Computed values

crystal & symmetry & system & theory & remark & result \\
\hline
α-cristobalite SiO2(101) with 4.9 single silanols per nm² & - & V atom (in ClHO2V; bonded to 2 O and Cl, and to O of the surface) of the adsorbed product of the step O-VOCl2* + H2O → O-VOCl(OH)* + HCl (earlier: VOCl3 binds at O-H and loses Cl as HCl), coverage 0.61 per nm² & r2SCAN ΔSCF on r2SCAN+rVV10 geometries & not checked against measurements; the product may have lower forms; less sure, as electrons probably drifted into a level that the hole pulls down; less sure for a transition metal in a compound & core-level V 2p3/2 binding-energy shift (relative to V bonded to O and 3 Cl in gaseous VOCl3) -0.94 eV; final-state (screening) part of the V 2p3/2 shift (relative to V bonded to O and 3 Cl in gaseous VOCl3) -0.54 eV \\
Al diffusion in Ru (bulk) & - & - & GGA-PBEsol & the same calculation in r2SCAN missed its lab check & activation energy including any defect formation 5.04 eV \\
h-BN & - & complex of carbon substituting for nitrogen and the hydrogen interstitial, at the measured lattice, charge 0, atom: N with 3 B at 1.44 to 1.45 Å, 2.5 Å from the defect & HSE06 ΔSCF on r2SCAN geometries & such values missed their lab check & core-level N 1s binding-energy shift (relative to the perfect crystal) -0.12 eV \\
silicon vacancy near the interface between SiO$_{2}$ and Si$_{0.75}$Ge$_{0.25}$(001) strained to the Si lattice & - & 0.9 Å into Si$_{0.75}$Ge$_{0.25}$ from interface 1, site bonded to 2 O + 2 Si, E$_{F}$ at the Si$_{0.75}$Ge$_{0.25}$ VBM, against Si & HISS & one site in one model; the defect moves or rebonds away from this site; includes a wider rearrangement of the stack; not converged with the cell's size; not checked against measurements & formation energy (charge 0) 2.00 eV \\
an extra Cr atom in amorphous Si3N4 & - & Fermi level at mid-gap & r²SCAN & not checked against measurements; a learned potential made the glass; no lower charge was tried; the guest binds to a flaw of the glass in some cells & most stable charge state 0.00 e \\
amorphous In-Zn mixed oxide with a molar In-to-Zn ratio of 2:1 & - & O atom (neighbours In at 2.07 Å (which has 4 O), In at 2.15 Å (6 O), In at 2.24 Å (6 O), In at 2.30 Å (6 O)), non-defective cell, melt-quench realization 3, spectrum broadened by 1 eV, photon energies calibrated using the experimental ZnO peak & r2SCAN with a full core hole & such values missed their lab check; a learned potential made the glass & onset of the O K-edge absorption (where the cross-section reaches 0.25 Mb) 531.34 eV; centroid of the O K-edge absorption (over 528 to 548 eV) 538.29 eV; peak energy of the O K-edge absorption (1st of 3 peaks) 533.9 eV; peak energy of the O K-edge absorption (2nd of 3 peaks) 538.8 eV; peak energy of the O K-edge absorption (3rd of 3 peaks) 540.8 eV \\
aqueous-phase reaction of GeH$_{3}$-OH with HF and H$_{3}$O⁺ that breaks the Ge–O bond & - & microsolvated by 3 additional H2O, c(preassociated etchant) = 1 mol/L, associative path & r2SCAN-D4/SMD//B3LYP-D4 & this method missed its lab check & Gibbs energy of the reactant complex relative to the separated reactants (25 °C) 17.0 kJ/mol \\
the reaction Ir(acac)(CO)2* → Ir(CO)2* + acac* on Ir(111) precovered with 5.6 CO per nm² & - & 1.61 nm² cell, acac: acetylacetonate & harmonic transition-state theory on r2SCAN+rVV10//rev-vdW-DF2 & the same calculation in rev-vdW-DF2 missed its lab check on clean surfaces' barriers; DFT didn't follow the whole path; may be too fast, as any rise to the separated fragments isn't counted & log10 of the forward rate constant in s⁻¹ (200 °C) 3.5; log10 of the forward rate constant in s⁻¹ (300 °C) 5.2; log10 of the forward rate constant in s⁻¹ (400 °C) 6.4; log10 of the reaction probability per collision from the gas (300 °C, if the layer doesn't block it) 0.0 \\
rutile TiO2 & P42/mnm & Ir on Ti's site, net spin 3 μB at charge +2 and 2 μB at charge +1 & DD-r2SCAN + one-dimensional multiphonon theory with HSE06 coupling & depends on the cell's size; the host also self-traps holes; from an extrapolated curve; other routes probably dominate; such values missed their lab check badly, and real capture can be far faster & direct multiphonon capture cross-section at 300 K (hole capture at charge +1) 2.4e-19 cm² \\
amorphous In-Ga-Zn-O (In:Ga:Zn = 5:1:6) & - & In atom (bonded to 6 O; 2.97 Å from the defect) at interstitial H (charge +1; as a hydroxyl; nearest metals Zn at 2.4 Å, In at 2.5 Å, In at 2.6 Å, In at 2.7 Å and In at 3.0 Å) & r²SCAN & such values missed their lab check, which had only other elements; a learned potential made the glass; the structure isn't a minimum in HSE06 & quadrupole coupling C_Q of ¹¹⁵In 194 MHz; field-gradient asymmetry η 0.75 \\
beta-Si$_{3}$N$_{4}$ & - & complex of magnesium substituting for silicon and phosphorus substituting for silicon, charge +1, spin 1, about C1 symmetry, nucleus: Si with 4 N at 1.72 to 1.74 Å, 3.54 Å from the atom with the most spin & DD-PBE0 on HSE06 geometries & - & net spin on the atom (in its Voronoi cell) 0.000 electrons \\
the aqueous cleavage of the Si-N bond of Si(NH2)2(OH)-NH2 (a cluster model of silicon nitride) by HO2⁻ (keeping its O-O bond) & - & 3 further explicit waters, etchant at 1 mol/L, associative path & DLPNO-CCSD(T)/CBS//B3LYP-D4 plus ωB97M-V/SMD solvation & this method missed its lab check & Gibbs energy of the third intermediate relative to the separated reactants (adduct, 25 °C) 1.9 kJ/mol; Gibbs energy of the fourth transition state relative to the separated reactants (Si-N breaks, 25 °C) 5.0 kJ/mol; Gibbs energy of the product complex relative to the separated reactants (25 °C) -32.6 kJ/mol \\
monoclinic HfO$_{2}$ & - & complex of sulfur substituting for oxygen and sulfur substituting for oxygen, charge +2, on the O site with 3 Hf at 2.04 to 2.14 Å, atom: S with 1 S at 2.07 Å, 4 Hf at 2.42 to 3.21 Å and 2 O at 2.63 to 2.67 Å, part of the defect & r²SCAN & - & Bader charge of S (ground state) -0.54 e \\
hydroxylated wurtzite ZnO(10-10), with 3.0 terminal OH, 3.0 bridging OH and 3.0 H2O per nm² & - & reaction O-H* + MoO2Cl2 → O-MoO2Cl* + HCl (first ligand exchange), lateral cell size 1.34 nm² & RPBE//r2SCAN+rVV10 & not checked against measurements & reaction energy (from the separated reactants to the separated products, at the best site found) -0.15 eV \\
decomposition of SiH$_{3}$CH$_{3}$* to SiH$_{2}$CH$_{3}$* + H* on Ni/Si-terminated NiSi(111) preloaded with 1.9 (EtCp)/nm² & - & lateral cell area: 1.54 nm² & harmonic transition-state theory on optB88-vdW//rev-vdW-DF2 & the same calculation in rev-vdW-DF2 missed its lab check on clean surfaces' barriers; no saddle was found on the path & log10 of the forward rate constant in s⁻¹ (200 °C) 12.9; log10 of the forward rate constant in s⁻¹ (300 °C) 13.0; log10 of the forward rate constant in s⁻¹ (400 °C) 13.1; log10 of the backward rate constant in s⁻¹ (300 °C, per site at unit coverages) 1.6 \\
Zr & P6$_{3}$/mmc, no. 194 & substitutional manganese & optB86b-vdW on r2SCAN geometries & not checked against measurements & solution energy (against bulk Mn) 0.70 eV \\
clean AlN(10$\bar{1}$0) & - & ordered monolayer of the carboxylic acid C12H24O3 (R-COOH → RCOO* + H*, R = 11-hydroxyundecyl, H* on a surface anion), 2.59 molecules/nm², 2 per cell & optB88-vdW on rev-vdW-DF2 geometries & not checked against measurements & reaction energy per molecule (from the uncoated surface and the gas, negative if favourable) -5.90 eV \\
Mo(110)/a-SiO$_{2}$/Mo(110) (+1.8 O/nm²) & - & O atom (bonded to 2 Mo at 1.97 to 2.08 Å and 1 La at 2.21 Å; bonded to the added La; 1.3 Å outside the electrode's outer plane) at La on Mo's site (1.6 Å into the amorphous SiO2 from the electrode's outer plane) in a stack & PBEsol ΔSCF on r2SCAN geometries & atoms' shifts narrowly missed their lab check; one small model of the interface; the stack has a lower, rebuilt form; includes a wider rearrangement of the stack; atoms move off their sites; the shift's zero is unsure by a few tenths of an eV & core-level O 1s binding-energy shift (relative to the mean line 3 to 5.5 Å from the metal in the amorphous SiO2 without the defect) -2.09 eV; initial-state part of the O 1s shift (relative to the mean line 3 to 5.5 Å from the metal in the amorphous SiO2 without the defect) 0.06 eV; final-state (screening) part of the O 1s shift (relative to the mean line 3 to 5.5 Å from the metal in the amorphous SiO2 without the defect) -2.15 eV \\
isolated W adatom on Cu(111) with 25% Ti in the top layer & - & - & RPBE & the same calculation in r2SCAN+rVV10 missed its lab check on metal adatoms; the adatom is metastable, as it's lower once it enters or rearranges the surface; the added element's arrangement is assumed & adsorption energy from the free atom (negative if bound) -3.542 eV \\
gas-phase proton-transfer reaction PtClI(CO)$_{2}$ + HI → PtI$_{2}$(CO)$_{2}$ + HCl & - & - & r2SCAN-D4//ωB97X-D3(BJ) & the same calculation in ωB97M-V missed its lab check on transition metals' reaction enthalpies & reaction enthalpy at 298 K -35.7 kJ/mol \\
amorphous TiSi2O6 & - & reaction Si-O + H2O → Si-OH + H-O of one molecule with one Si-O bond, at one 1.61 Å bond picked as typical, with the attacked Si bonded to 4 O, and the leaving O to 2 Si at an angle of 155° to the bond, in the product & r2SCAN+rVV10 & a learned potential made the glass; other bonds change too & distance from the attacked Si to the leaving O 3.31 Å; distance from the attacked Si to the molecule's O 1.65 Å; distance from the molecule's O to the transferred H 3.15 Å; distance from the leaving O to the transferred H 0.97 Å \\
second intermediate for Si-N bond breaking in silicon nitride wet etching (cluster model Si(OH)$_{3}$-NHSiF$_{3}$, aqueous, H2O attack assisted by H$_{3}$PO$_{4}$) & - & 3 further explicit waters, etchant at 1 mol/L, associative path; at this point: adduct & B3LYP-D4/C-PCM & - & Si-N distance (bond to the leaving group) 2.102 Å \\
polar Pca2₁ phase of Hf$_{0.5}$Zr$_{0.5}$O$_{2}$ with 6.25 cat.% Pr and compensating vacancies on 1.56% of O sites & - & stress-free, single Hf$_{15}$Zr$_{15}$Pr$_{2}$O$_{63}$ special quasirandom structure, collective polarization reversal through the Pbcm intermediate with oxygen crossing the cation planes & LDA & not checked against measurements & switching barrier 135.8 meV per formula unit; energy of the reversed state relative to the start, with the dopants left in place 4.3 meV per formula unit; spontaneous polarization (half the charge switched along c) 65.4 μC/cm² \\
aqueous conversion of [Pb(H2PO4)2(H2O)3] (roughly square pyramidal, singlet, ligand bound by 2 phosphoryl O, protonated at phosphoryl O ×4) to [Pb(H2PO4)2(H2O)] (trigonal pyramidal, singlet, ligand bound by 2 phosphoryl O, protonated at phosphoryl O ×4) & - & balanced by liquid water; ligand, in any protonation state: phosphate & r2SCAN-D4/SMD//B3LYP-D4 with no outer waters & not checked against measurements & standard Gibbs energy change at 25 °C -1.9 kJ/mol \\